Simulation summary

Crystal	Symmetry	Case	Functional	Defect formation enthalpy ΔH_f [eV]
HfZr3NbN5	R3m	neutral Zr vacancy (site 3 of 3), 30-atom cell, from the pure elements	PBEsol	3.23